Computed values

Cu [Fm-3m], adsorbed atomic I on the (111) surface, unreconstructed, with the A step (close-packed, with a square microfacet), on the vicinal (557) surface with terraces 12.4 Å wide, one I per 7.6 Å of step, with I at the step, bonded to 2 Cu of the step's edge, 2 Cu of the step's foot and 1 Cu of the terrace by GGA-PBEsol (remark: not checked against measurements) → energy relative to the most stable terrace site -0.14 eV